First-principles data

Formula & Symmetry & System & Functional & Remark & Frequency up to which the spectral thermal conductivity integrates to 50% of κ_lat [THz] & Λ_ph at 50% cumulative κ_ph [nm] \\
\hline
4H-SiC & P63mc & B on Si's site, 4H polytype, hexagonal (h) Si site, charge -1, no free-carrier scattering, 1e20 defects/cm³, 300 K, relaxation-time approximation & PBEsol (partly with r2SCAN force constants) + T-matrix and Boltzmann transport & the same calculation in r2SCAN missed its lab check on dopants that give free carriers; the defect's scattering is probably a little low & 4.3 & 1000 \\